DFT results

Compound & Space group & Theory & Difference between the direct and fundamental band gaps (HSE06+SOC) [eV] & HSE06 band gap reduction due to spin-orbit coupling [eV] \\
\hline
ordered Cd$_{0.75}$Zn$_{0.25}$Te & P$\bar{4}$3m & HSE06 with spin-orbit coupling & 0.00 & 0.30 \\
KLiGeF$_{6}$ & P312 & HSE06 with spin-orbit coupling & 0.05 & 0.01 \\